At the transition-state theory on HSE06-D3(BJ)//r²SCAN+rVV10 with a CCSD(T) cluster correction level, the etch step (*Ge)GeH(OH)2 → *GeH + Ge(OH)2(g) (Ge(OH)2 leaving) on Ge(111) with a monolayer of H (one on each outermost Ge atom) (1.25 nm² supercell) (remark: r2SCAN+rVV10 missed its lab check on barriers) shows a lg(k/s⁻¹) for surmounting the energy barrier at 25 °C of -21.1, a lg(k/s⁻¹) for surmounting the energy barrier at 250 °C of -6.2 and a lg(k/s⁻¹) for surmounting the energy barrier at 600 °C of 1.7.
At the transition-state theory on HSE06-D3(BJ)//r²SCAN+rVV10 with a ωB97M-V cluster correction level, the reaction O-H* + SnMe4 → O-SnMe3* + CH4 (first ligand exchange) on (101)-oriented alpha-cristobalite SiO2 with a silanol number of 4.9 OH/nm2 (all single silanols) (1.63 nm² surface cell) (remark: r2SCAN+rVV10 missed its lab check on barriers) shows a log_10 k(100 °C) for barrier crossing by the adsorbed reactant (k in s⁻¹) of -4.7, a log_10 k(200 °C) for barrier crossing by the adsorbed reactant (k in s⁻¹) of -1.2, a log_10 k(300 °C) for barrier crossing by the adsorbed reactant (k in s⁻¹) of 1.0 and a log_10 k(400 °C) for barrier crossing by the adsorbed reactant (k in s⁻¹) of 2.6.